Calculated properties

HSE06 hybrid DFT gives a sheet of GeSSe (remark: doubtful) an ionization potential of 6.55 eV. LAK predicts that Li2TaNbO6 (space group C2) (remark: doubtful: it includes the strain energy of another functional's geometry) has an enthalpy of formation of -2.83 eV per atom. DFT (PBEsol) predicts that ordered Mg$_{0.5}$Zn$_{0.5}$SnO$_{3}$ (space group R3, no. 146) has a mean atomic volume of 11.4 Å³/atom. HSE06@PBE predicts that the (110) surface of HfSnO4 (space group I41md) (4.8 Å film) has a computed band gap of 4.04 eV. DFT (PBEsol) gives AsIn$_{3}$P$_{2}$ (space group Imm2, no. 44) a mean atomic volume of 26.3 Å³/atom. SevenNet-l3i5+D3(BJ) (machine-learned potential) gives N substituting for O (site 3 of 3) in Sb2O5 (space group Cmcm) (1 in 30) a substitution energy of 3.76 eV. HSE06@PBE predicts that a neutral Zn vacancy (site 3 of 3) in GeO$_{4}$Zn$_{3}$ (space group R3m, no. 160) (32-atom host supercell) (remark: doubtful: the cells may differ in a second way, such as a distortion that only some of them made, so their differences needn't come from the stated change) has a computed largest energy gap near the Fermi level of 1.873 eV and a computed HOMO-LUMO energy gap ΔE$_{HL}$ of 1.873 eV. HSE06+D3(BJ) gives the (11-20) surface of HgZnSeTe (space group P3m1) (4.3 Å film) a computed minimum vertical band gap of 2.781 eV. PET-OMat-S (machine-learned potential) predicts that the (010) surface of 1T'-TaTe2 (space group C2/m) (5.4 Å film) has a surface energy of 0.48 J m⁻². DFT-LDA predicts that ordered Ga$_{0.5}$Al$_{0.5}$As (space group Pmn2$_{1}$, no. 31) (remark: doubtful: it includes the strain energy of another functional's geometry) has an enthalpy of formation of -0.38 eV per atom. PBEsol+D3(BJ) predicts that an ultrathin sheet of Bi$_{2}$Sb$_{4}$Se$_{3}$Te$_{6}$ (space group C2/m, no. 12) (2-layer) has an orientationally averaged effective hole mass (harmonic average) of 0.246 m0. DFT (PBEsol) gives an ultrathin sheet of NbS$_{2}$ (space group P6$_{3}$mc, no. 186) (3-layer) an average DOS within approximately ±0.2 eV of the Fermi level of 0.575 states/eV per atom. DFT (PBEsol) predicts that an ultrathin sheet of CrI$_{3}$ has a largest local magnetic moment (spin contribution) of 2.892 μ_B. PET-OMAD-S (machine-learned potential) gives the (001) surface of rock-salt CsCl (space group Fm-3m) (3.4 Å film) a surface energy of 0.10 J m⁻². PET-OMat-S (machine-learned potential) gives P substituting for C (next to 3 Hf and 3 W) in Hf3WAl2C2 (space group P3m1) (1 in 8) a substitution energy of 0.83 eV. DFT (PBE) predicts that the (11-20) facet of AgAl (space group P-6m2, no. 187) (8.9 Å thick) has a surface energy of 0.86 J m⁻². DFT (PBEsol) predicts that Ti on the Mo site in ordered W$_{0.5}$Mo$_{0.5}$N (space group P3m1, no. 156) (substituted fraction x = 1/9) has a lattice constant a of 2.932 angstrom, a c lattice constant of 6.233 angstrom, a mean dopant-site bond length (CN = 4) of 1.994 angstrom and a ΔV/V (per-atom volumes) of 0.343 %. DFT-LDA gives a neutral Be vacancy (site 3 of 5) in Be$_{5}$CdO$_{6}$ (space group Cm, no. 8) (36-atom host supercell) a total magnetization of the cell of 2 μ_B and a largest local magnetic moment (spin contribution) of 0.354 μ_B. PBE+D3(BJ) predicts that ordered W$_{0.5}$Mo$_{0.5}$Se$_{1.75}$Te$_{0.25}$ (space group Pm, no. 6) has an enthalpy of formation of -0.56 eV per atom. DFT (PBEsol) gives Cu3AsSe4 (space group I-42m) a lattice constant a of 5.536 angstrom and a c lattice constant of 10.99 angstrom. Experiment gives it a = 5.57, c = 10.957 Å (tetragonal, sphalerite-like). DFT (PBEsol) predicts that K5Ba2Sb3 (space group I4/mmm) (remark: doubtful) has an orientationally averaged effective hole mass (harmonic average) of 0.551 m0. PET-OMAD-S (machine-learned potential) gives a neutral Ga vacancy (4-fold site) in K2Ga3 (space group I4/mmm) (30-atom cell, K-rich) a defect formation enthalpy ΔH$_{f}$ of 0.68 eV. PBE0@PBE gives the (110) facet of beta-Ga$_{2}$O$_{3}$ (space group C2/m, no. 12) (12.0 Å thick) (remark: doubtful: the cells may differ in a second way, such as a distortion that only some of them made, so their differences needn't come from the stated change) an EA of 4.38 eV. When Ga2O3 (C2/m) is measured, the electron affinity is 4 eV. DFT (PBE) gives a neutral In vacancy (site 4 of 4) in As$_{3}$Ga$_{2}$In$_{4}$P$_{3}$ (space group P1, no. 1) (24-atom supercell, elemental reference states) (remark: doubtful) a defect formation enthalpy ΔH$_{f}$ of 3.34 eV. DFT (PBEsol) gives the (110) facet of ordered In$_{0.5}$Al$_{0.5}$Sb (space group I-42d, no. 122) (9.0 Å thick) an ionization potential of 4.76 eV. PET-OMat-S (machine-learned potential) predicts that ordered W$_{0.25}$Mo$_{0.75}$ (space group Cmme, no. 67) has an enthalpy of formation of 0.00 eV per atom. DFT (PBE) predicts that the (101) surface of TiSb2 (space group I4/mcm) (6.6 Å film) has a mean nearest-neighbour (NN) spacing of 2.789 angstrom, a film thickness (nucleus to nucleus) of 5.231 angstrom and a shortest interatomic contact of 2.748 angstrom. HSE06@PBE gives the (001) facet of BiO$_{4}$P (space group Cmcm, no. 63) (10.8 Å thick) an EA of 2.91 eV. DFT (PBEsol) predicts that an ultrathin sheet of BiSbSnTe$_{4}$ has an ionization potential of 5.10 eV. PET-MAD-S 1.6 (machine-learned potential) gives a neutral S vacancy (next to 3 Pt) in PtS$_{4}$Se$_{2}$Sn$_{2}$ (space group P-3m1, no. 164) (36-atom supercell, elemental reference states) (remark: doubtful: it includes the strain energy of another functional's geometry) a defect formation enthalpy ΔH$_{f}$ of 2.54 eV. rSCAN predicts that a (0001)-oriented film of Rh$_{3}$Si$_{2}$ (with a thickness of about 10 Å) has a workfunction of 4.65 eV. DFT-LDA predicts that Cd$_{3}$Na$_{2}$S$_{2}$Se$_{2}$ (space group Cmm2, no. 35) has an orientationally averaged effective hole mass (harmonic average) of 0.338 m0.